DFT results

TaW3C2N2 (P3m1) by LDA → D(E) averaged from about 0.2 eV below to about 0.2 eV above EF 0.307 states/eV per atom
NbMoN (P4/nmm) by LDA (VWN)+SOC → D(E) averaged from about 0.2 eV below to about 0.2 eV above EF 0.304 states/eV per atom
BaAg2GaGe (I-4m2) by GGA-PBEsol → D(E) averaged from about 0.2 eV below to about 0.2 eV above EF 0.537 states/eV per atom, modulus of rigidity (Hill average) 20.33 GPa, E_Hill 54.73 GPa, second-order elastic constant C11 99.10 GPa, second-order elastic constant C12 25.96 GPa, second-order elastic constant C13 50.93 GPa
Nb2ZnGa5 (Cmmm) by LDA → D(E) averaged from about 0.2 eV below to about 0.2 eV above EF 0.257 states/eV per atom
TiPdAu (I4mm), -0.5% biaxial strain in the (110) plane by SCAN → D(E) averaged from about 0.2 eV below to about 0.2 eV above EF 0.421 states/eV per atom, ⟨vF⟩ 4.314 10⁵ m/s, energy relative to the unstrained structure 0.917 meV atom⁻¹, average in-plane stress (tensile positive) -2.050 GPa
MnIr2 (Cmmm), uniaxially strained by +2.4% along [010] by GGA-PBEsol → D(E) averaged from about 0.2 eV below to about 0.2 eV above EF 0.977 states/eV per atom, spin polarization near EF 27.65 %, largest local spin magnetic moment μ_spin 2.496 Bohr magnetons, energy relative to the unstrained structure 5.711 meV atom⁻¹
PbCdSn2Sb4 (I-4), (001)-plane biaxial strain: +0.8% by r²SCAN+rVV10 → D(E) averaged from about 0.2 eV below to about 0.2 eV above EF 0.308 states/eV per atom, energy relative to the unstrained structure 0.359 meV atom⁻¹, average in-plane stress (tensile positive) 0.191 GPa
Ta6WPt (I4/mmm) by r²SCAN-L → D(E) averaged from about 0.2 eV below to about 0.2 eV above EF 0.585 states/eV per atom
TaRuIrAl (Pmmm), on the lattice of TaRuIrCo by r²SCAN → D(E) averaged from about 0.2 eV below to about 0.2 eV above EF 0.685 states/eV per atom, ⟨vF⟩ 4.427 10⁵ m/s
Ta2NbN3 (Amm2) by r²SCAN → D(E) averaged from about 0.2 eV below to about 0.2 eV above EF 0.034 states/eV per atom
Mg2AuGa3 (Pmm2) by WC (remark: doubtful) → D(E) averaged from about 0.2 eV below to about 0.2 eV above EF 0.315 states/eV per atom
SrYAl4 (F-43m), (110)-plane biaxial strain: -1% by GGA-PBEsol → D(E) averaged from about 0.2 eV below to about 0.2 eV above EF 0.569 states/eV per atom, energy relative to the unstrained structure 1.932 meV atom⁻¹, average in-plane stress (tensile positive) -1.535 GPa
Zr2Nb2CoIrSi4 (C222) by LDA → D(E) averaged from about 0.2 eV below to about 0.2 eV above EF 0.967 states/eV per atom, spin polarization near EF -7.04 %, largest local spin magnetic moment μ_spin 0.731 Bohr magnetons
ZnY3C (Pm-3m) by AM05 (remark: doubtful: the average over energy may be far from the value at the Fermi level itself, and can even change the other way) → D(E) averaged from about 0.2 eV below to about 0.2 eV above EF 1.350 states/eV per atom
Pb2TeSe6 (C2/m) by vdW-DF-cx (remark: doubtful) → D(E) averaged from about 0.2 eV below to about 0.2 eV above EF 0.196 states/eV per atom
Ti3VAl2C2 (P3m1) by r²SCAN+SOC (remark: doubtful: the average over energy may be far from the value at the Fermi level itself, and can even change the other way) → D(E) averaged from about 0.2 eV below to about 0.2 eV above EF 0.408 states/eV per atom
La2RhAu (Amm2) by GGA-PBEsol → D(E) averaged from about 0.2 eV below to about 0.2 eV above EF 0.638 states/eV per atom, ⟨vF⟩ 4.580 10⁵ m/s, modulus of rigidity (Hill average) 22.18 GPa, E_Hill 60.93 GPa, Drude plasma energy ħω_p averaged over directions 4.136 eV, ρ0λ averaged over transport directions 15.40 10⁻¹⁶ Ω m²
CaPtMnSi2 (I-4m2) by LDA → D(E) averaged from about 0.2 eV below to about 0.2 eV above EF 0.671 states/eV per atom, spin polarization near EF -30.78 %, largest local spin magnetic moment μ_spin 0.745 Bohr magnetons
RuAl (P42/mmc) by optPBE-vdW → D(E) averaged from about 0.2 eV below to about 0.2 eV above EF 1.129 states/eV per atom
Ta2Si (P-3m1), (10-10)-plane biaxial strain: -3% by r²SCAN+rVV10 → D(E) averaged from about 0.2 eV below to about 0.2 eV above EF 0.360 states/eV per atom, ⟨vF⟩ 5.424 10⁵ m/s, energy relative to the unstrained structure 16.19 meV atom⁻¹, average in-plane stress (tensile positive) -5.462 GPa
CSi3 (Pmmn) by HSE → D(E) averaged from about 0.2 eV below to about 0.2 eV above EF 0.022 states/eV per atom
Mg2Sc6C (Fm-3m) by mBEEF → D(E) averaged from about 0.2 eV below to about 0.2 eV above EF 0.988 states/eV per atom
Ti2CoAl3 (R-3m), at 2 GPa by HSE → D(E) averaged from about 0.2 eV below to about 0.2 eV above EF 0.518 states/eV per atom
OsGaTl (I4mm) by WC → D(E) averaged from about 0.2 eV below to about 0.2 eV above EF 0.239 states/eV per atom, ⟨vF⟩ 4.835 10⁵ m/s
CsC2 (I4/mmm) by HSE → D(E) averaged from about 0.2 eV below to about 0.2 eV above EF 0.547 states/eV per atom, ⟨vF⟩ 4.310 10⁵ m/s
NbWMo4 (Cmm2) by optB88-vdW → D(E) averaged from about 0.2 eV below to about 0.2 eV above EF 0.542 states/eV per atom
Pb2CuAuO4 (P4/mmm) by r²SCAN (remark: doubtful) → D(E) averaged from about 0.2 eV below to about 0.2 eV above EF 0.422 states/eV per atom
Sn5S2Se2Te (R3m), at the lattice parameters of Ge5S2Se2Te by revTPSS → D(E) averaged from about 0.2 eV below to about 0.2 eV above EF 0.184 states/eV per atom
Zr2Cr3Ir (R-3m) by mBEEF → D(E) averaged from about 0.2 eV below to about 0.2 eV above EF 0.948 states/eV per atom
Ti2VSi3 (Amm2) by HSE → D(E) averaged from about 0.2 eV below to about 0.2 eV above EF 0.327 states/eV per atom, modulus of rigidity (Hill average) 97.53 GPa, E_Hill 243.8 GPa, ν (Hill average) 0.250, speed of sound (longitudinal, polycrystalline) 7.941 km/s, transverse wave speed cT in a polycrystalline solid 4.585 km/s
SrPdGa (P-6m2) by r²SCAN+SOC → D(E) averaged from about 0.2 eV below to about 0.2 eV above EF 0.637 states/eV per atom
NbNiSi2 (P4/nmm) by HSE → D(E) averaged from about 0.2 eV below to about 0.2 eV above EF 0.259 states/eV per atom, spin polarization near EF -16.73 %, modulus of rigidity (Hill average) 131.4 GPa, E_Hill 320.3 GPa, second-order elastic constant C11 333.1 GPa, second-order elastic constant C12 134.3 GPa